DFT results

[GGA-PBEsol] TiCoNi2Al2 in Amm2, (010) surface, 4.0 Å film: E_surf = 1.85 J/m2
[GGA-PBEsol] white tin (Sn): density of states N(E) averaged over approximately E_F ± 0.4 eV = 0.471 states/eV per atom